Calculated properties

Si-I, In-Au pair (In_Si–Au_Si), q = 0, S = 1, approx. C3v; DD-PBE0 on HSE06 geometries (remark: the ground state is unsure); integrated spin density summed over all Au sites 0.28 electrons; integrated spin density summed over all In sites 0.02 electrons; integrated spin density summed over all Si sites 1.70 electrons